{"formula": "c-Si", "case": "substitutional Au next to Li in an interstitial position, charge +1, spin 3/2, about C3v symmetry, nucleus: Si with 4 Si at 2.34 to 2.35 Å, 6.08 Å from the atom with the most spin, mean of 3 alike", "xc": "PBEsol on HSE06 geometries", "remark": "the ground state is unsure; the isotropic part lacks core polarization", "isotropic part of the ²⁹Si hyperfine tensor [MHz]": -3.84, "²⁹Si anisotropic hyperfine parameter b (with A∥ = a + 2b) [MHz]": -1.36}
{"formula": "4H-SiC", "case": "Ga-on-Si substitution next to H in an interstitial position, 4H polytype, charge -1, spin 1/2, on the quasi-cubic site of Si, about Cs symmetry, nucleus: Si with 4 C at 1.88 to 1.89 Å, 3.97 Å from the atom with the most spin", "xc": "r2SCAN on HSE06 geometries", "remark": "this charge is never the stable one; the isotropic part lacks core polarization", "isotropic part of the ²⁹Si hyperfine tensor [MHz]": -32.2, "²⁹Si anisotropic hyperfine parameter b (with A∥ = a + 2b) [MHz]": -3.27}